Simulation summary

r2SCAN+rVV10 gives the (01-18) surface of MgSeS in R3m a γ_surf of 0.4 J/m^2.
DFT (r2SCAN) gives the scandium gallium aluminum germanide Sc3Ga2Al6Ge in C2/m a net spin moment of 0.0 μB per atom.
a photodiode's simulation (drift-diffusion, with HSE06's gap and carriers and r2SCAN+rVV10's spectrum) gives AlGeSe in R-3m (remark: for evenly absorbed light, since the calculation absorbs none) a photodiode cut-off frequency of 34.22 GHz and a J_sat of 9997.5 A/cm².
r2SCAN+rVV10 gives InAlP2 in I-42d a net spin moment of 0.0 μB per atom.
DFT (PBEsol) predicts that the Hf-Be-Ga compound HfBeGa2 in P4/mmm has a formation energy per atom of -0.4 eV per atom.
r2SCAN+rVV10, from the optical spectrum predicts that vanadium carbide in P63/mmc has a plasma frequency of the conduction electrons of 3.44 eV.
r2SCAN+U predicts that CaNi2V2O18P4 in Pmc21 (remark: the magnetic order is undecided) has a highest magnetic moment on any atom of 1.68 μB, a magnetization of 0.14 T and an energy gain of the FM state over the most stable alternative spin configuration of 0.0 meV per magnetic atom.
DFT (r2SCAN) predicts that the thallium iron sulfide Tl3FeS4 in C2 (remark: the magnetic order is undecided) has a net spin moment of 0.0 μB per atom.
DFT (r2SCAN) predicts that PdAu3Be4 in R3 has an electrical resistivity of a square nanowire 8 nm wide at room temperature (r2SCAN) of 29.8 μΩ cm.
hybrid DFT (HSE06) predicts that AlGaGe2Si4Te2 in R-3m has a HSE06 conduction-band complexity factor of 10.7, a minimum eigenvalue of the electron effective mass tensor at the HSE06 level of 0.25 m_0, a maximum eigenvalue of the electron effective mass tensor at the HSE06 level of 38.41 m_0, a min[E_CB2(k) − E_CB1(k)] for k near the CBM (HSE06) of 0.07 eV, an assured N_v*K* for electrons (HSE06) of 10.7 and an assured HSE06 electron DOS effective mass of 1.82 m_0.
hybrid DFT (HSE06) gives MgBr2·6H2O in C2/m a calculated band gap of 5.6 eV.
r2SCAN+DMFT at 600 K, paramagnetic, with an assumed rate for phonons predicts that the strontium lanthanum nickel oxide SrLaNiO4 in I4mm (double counting: following, bands: r2scan, kelvin: 600) has a DMFT-calculated dc resistivity in the PM phase at 600 K of 199 μΩ cm.
a learned potential, on a structure that the potential relaxed and DFT didn't gives the titanium vanadium carbide Ti2V2C3 in Cmmm an equilibrium volume V_0 from ML force field relaxation only (no DFT relaxation) of 10.64 Å3/atom, a ΔE_f with both energy and relaxation from an ML potential instead of DFT of -0.710 eV per atom and a MLP-predicted formation energy with respect to competing phases for a structure relaxed by the MLP only, without DFT of 22 meV per atom.
DFT (r2SCAN) gives ThSn6Ru4Te6 in R-3 (no spin) an average volume per atom of 25 Å3/atom.
r2SCAN+rVV10 gives the copper scandium selenide Cu3ScSe3 in R-3 a compression modulus of 75 GPa.
DFT (r2SCAN) predicts that tin niobate in Pmm2 has a calculated E_g^dir of 1.69 eV.
r2SCAN with independent particles and HSE06's gap, at long wavelengths gives the sodium niobium oxide NaNbO2 in P63/mmc a Δn(ω→0) in the IPA of 0.938 and a static refractive index in the independent-particle approximation of 2.70.
DFT (r2SCAN) gives Hf2Ba2Ge3O12 in I41/acd a compression modulus of 123 GPa.
DFT (r2SCAN) predicts that K6Ta3Nb3O24B4 in P-62m has a formation energy per atom of -2.8 eV per atom.
DFT (r2SCAN) predicts that the sodium silver scandium sulfide NaAg3Sc4S8 in C2 has a formation energy per atom of -1.6 eV per atom.
DFT (r2SCAN) predicts that the Fe-Pd compound Fe3Pd5 in Cmmm has a formation energy per atom of -0.1 eV per atom.
DFT (r2SCAN) predicts that C14H3F4 in P-6 has a net spin moment of 0.0 μB per atom.
Meep, on r2SCAN gives SnFeCuLiS4 in Pm a wire grid polarizer contrast ratio at 193 nm of 31.0 dB and a pass-axis transmittance of the wire grid at 193 nm of 26 %.
hybrid DFT (HSE06) predicts that NaSi2N3 in Cmc21 has a calculated E_g^dir of 5.89 eV.
r2SCAN+rVV10 predicts that the bismuth sulfide Bi4S5 in I4/m has a transport spin polarization (negative if minority spins dominate) of 0.00 %, an rms electron velocity at the Fermi level of 7.26 10⁵ m/s, a minimum plasma frequency over all directions of 3.82 eV, a resistivity–mean free path product of 17.3 10⁻¹⁶ Ω m², a product of bulk resistivity and mean free path along the most favourable axis of 10.9 10⁻¹⁶ Ω m² and a worst-axis ρλ product of 24.6 10⁻¹⁶ Ω m².
DD-r2SCANH with spin-orbit coupling gives the bismuth vanadium oxide BiV3O9 in C2/m a calculated band gap of 2.7 eV.
DFT (r2SCAN) gives the cobalt manganese sulfide Co2Mn10S7 in P-4m2 a modulus of rigidity (G) of 27 GPa and a Young's modulus (Y) of 71 GPa.
DFT (r2SCAN) gives the zirconium titanium sulfide ZrTiS3 in C2/m a D_calc of 4.03 g/cc, an E_coh per atom of 5.60 eV per atom and a Fermi-level density of states of 0.296 per eV per atom.
DFT (r2SCAN) gives the molybdenum technetium carbide MoTc6C in P21 a modulus of rigidity (G) of 159 GPa and a Young's modulus (Y) of 409 GPa.
DFT (r2SCAN) gives Sc2B3O in R-3m a compression modulus of 120 GPa.
HSE06 with spin-orbit coupling where it matters, averaged at 300 K, over all directions predicts that beryllium phosphide in Cmmm (carriers: holes) has a direction-averaged hole mass from HSE06 of 0.39 m_0.
DFT (r2SCAN) gives HfSe in P-6m2 a net spin moment of 0.0 μB per atom.